Simulation summary

Q: What does r2SCAN give for amorphous Ta75Nb15Al10 oxide (remark: a learned potential made the glass)?
A: The static dielectric constant is 18.9.

Q: What does r2SCAN give for a-(Al<sub>0.71</sub>B<sub>0.29</sub>)<sub>2</sub>O<sub>3</sub> (remark: a learned potential made the glass)?
A: The static dielectric constant is 7.06.

Q: What does r2SCAN with HSE06's shift give for a-Si<sub>27.3</sub>B<sub>14.7</sub>O<sub>20.3</sub>N<sub>37.7</sub> (remark: a learned potential made the glass)?
A: The calculated Tauc gap is 4.52 eV and the refractive index at 633 nm is 1.815.

Q: What does r2SCAN with HSE06's shift give for a-Zn<sub>19.6</sub>In<sub>11.1</sub>Ge<sub>6.8</sub>Ga<sub>5.1</sub>O<sub>57.4</sub> (remark: a learned potential made the glass)?
A: The refractive index at 633 nm is 2.019.

Task: estimate the r2SCAN with HSE06's shift result for a-In<sub>20.9</sub>Zn<sub>10</sub>Zr<sub>5.2</sub>Sn<sub>4</sub>O<sub>59.8</sub> (remark: a learned potential made the glass).
Answer: refractive index at 633 nm 2.109

Q: What does r2SCAN+rVV10 give for a-Zn<sub>23.7</sub>Ga<sub>11.2</sub>Sn<sub>8.2</sub>O<sub>56.9</sub> (remark: a learned potential made the glass)?
A: The mass per unit volume is 5.741 g cm⁻³, the Young's modulus E is 105 GPa, the average number of nearest neighbors per cation is 4.63, the average bond length is 1.985 Å and the formation energy E<sub>f</sub> is -1.74 eV atom⁻¹.

Q: What does r2SCAN+rVV10 give for a-Ti<sub>20.5</sub>Ta<sub>11</sub>O<sub>68.5</sub> (remark: a learned potential made the glass)?
A: The mass per unit volume is 5.526 g cm⁻³, the Young's modulus E is 103 GPa, the average number of nearest neighbors per cation is 5.68, the average bond length is 1.951 Å and the formation energy E<sub>f</sub> is -3.19 eV atom⁻¹.

Q: What does r2SCAN give for a-ITZO (Zn:Sn:In = 64:31:5) (remark: a learned potential made the glass)?
A: The static dielectric constant is 14.4.

Q: What does r2SCAN+rVV10 give for a-Al<sub>17</sub>Ga<sub>12.8</sub>Zn<sub>8.5</sub>Mg<sub>4.3</sub>O<sub>57.4</sub> (remark: a learned potential made the glass)?
A: The mass per unit volume is 4.106 g cm⁻³, the Young's modulus E is 118 GPa, the average number of nearest neighbors per cation is 4.35, the average bond length is 1.876 Å and the formation energy E<sub>f</sub> is -2.53 eV atom⁻¹.

Task: estimate the r2SCAN result for a-(Al<sub>0.86</sub>Y<sub>0.14</sub>)<sub>2</sub>O<sub>3</sub> (remark: a learned potential made the glass).
Answer: static dielectric constant 9.13

Task: estimate the r2SCAN result for amorphous Hf53Y38Zr9 oxynitride with 23% N (remark: a learned potential made the glass).
Answer: static dielectric constant 21.2

Task: estimate the r2SCAN+rVV10 result for amorphous arsenic-antimony-selenium (20 at.% As, 35 at.% Sb and 45 at.% Se) (remark: a learned potential made the glass).
Answer: mass per unit volume 5.181 g cm⁻³, Young's modulus E 21.0 GPa, average atomic coordination 2.69, average bond length 2.624 Å and formation energy E<sub>f</sub> -0.0923 eV atom⁻¹